DFT (PBE) gives Mg<sub>3</sub>ZnO<sub>4</sub> (space group Cmmm, no. 65) a relative energy vs. the R-3m polymorph of -1.93 meV/atom.

revPBE predicts that RbAu (rubidium auride) (space group Pm-3m, no. 221) (-1.5% equibiaxial strain in (001)) (remark: doubtful: the gap is so narrow that the bands may be crossed or inverted) has a calculated minimum direct energy gap of 1.783 eV.